First-principles data

formula, symmetry, case, method, remark, energy above its best site at the step [eV]
Cu, Fm-3m, "atomic iodine adsorbed on the (100) surface, (9 -1 1) vicinal without reconstruction, 11.4 Å wide terraces separated by steps running along [011], step-bound I with 2-fold coordination to edge Cu, I–I spacing 7.6 Å along the step", PBEsol, not checked against measurements; on a coarse k-mesh; may be a saddle, 0.17
RuAl, Pm-3m, "adsorbed atomic Cl on the (110) surface, unreconstructed, with the step along [1-11], on the vicinal (5 4 -1) surface with terraces 10.9 Å wide, one Cl per 10.3 Å of step, with Cl at the step, bonded to 1 Ru of the step's edge and 1 Ru of the terrace", PBEsol, not checked against measurements; on a coarse k-mesh; may be a saddle, 0.26